HSE06 run on BaCu₂Sb₂Se₆ [P-1], bismuth substituting for selenium (next to 1 Cu and 2 Sb), 1 in every 18 substituted finished: theoretical max. energy gap near EF = 0.768 eV, theoretical HOMO-LUMO gap = 0.000 eV